Compound; Space group; Case; Method; Remark; Result
Ti₂GaGe₃; No. 38; -; r2SCAN+SOC; -; electronic DOS in a window of about ±0.2 eV centered on the Fermi energy 0.305 states/eV per atom
Mg₃Pt₂CuGa₃; No. 189; -; r2SCAN+SOC; doubtful; electronic DOS in a window of about ±0.2 eV centered on the Fermi energy 0.362 states/eV per atom
NiAs-type NbS; -; biaxial ε∥ = -3%, (10-10) plane; DFT (LDA); -; "electronic DOS in a window of about ±0.2 eV centered on the Fermi energy 0.571 states/eV per atom; average Fermi velocity 5.659 10⁵ m/s; elastic strain energy 28.01 meV/atom; average in-plane stress (σxx + σyy)/2 (tensile > 0) -10.38 GPa"
Cd₅Cu; No. 164; lattice fixed to that of Ag₅Cu; r2SCAN+SOC; -; electronic DOS in a window of about ±0.2 eV centered on the Fermi energy 0.253 states/eV per atom
Sn₃Ge; No. 225; -; SCAN+rVV10; doubtful: the k-mesh, or the interpolation on it, may be too coarse; "electronic DOS in a window of about ±0.2 eV centered on the Fermi energy 0.481 states/eV per atom; average Fermi velocity 13.48 10⁵ m/s"
Sn₂Si₂CGe₃; No. 38; -4.5% axial strain along [001] at fixed cross-section; DFT-HSE06; doubtful: the k-mesh, or the interpolation on it, may be too coarse; electronic DOS in a window of about ±0.2 eV centered on the Fermi energy 0.087 states/eV per atom
LaPdMnGe₂; No. 119; -; r2SCAN+rVV10; -; "electronic DOS in a window of about ±0.2 eV centered on the Fermi energy 0.311 states/eV per atom; spin polarization near the Fermi level 12.64 %; largest atomic spin magnetic moment 3.958 μ_B"
TaW₂Mo; No. 71; at 8 GPa; DFT (LDA); -; "electronic DOS in a window of about ±0.2 eV centered on the Fermi energy 0.389 states/eV per atom; average Fermi velocity 8.232 10⁵ m/s"